Computed values

RPBE on r²SCAN+rVV10 geometries predicts that a shorted metal-ferroelectric-metal structure of Pca2_1 Hf0.5Zr0.5O2(001) with Ti-terminated TiN(111) as top and bottom electrodes (8 cation planes thick, ordered alloy, rock-salt TiN strained to fit the film, single domain, polarization counted from cubic fluorite, with Ga in place of all the outermost cations and 1/2 O removed for each outermost cation at its top interface, polarized away from the top interface) (remark: the same calculation in HSE06 missed its lab check; an interface reacted; the film became distorted at an interface) has an electron barrier (interface that the polarization points away from) of 1.97 eV, an electron barrier (interface that the polarization points toward) of 0.30 eV, a hole barrier (interface that the polarization points away from) of 2.21 eV and a hole barrier (interface that the polarization points toward) of 3.89 eV.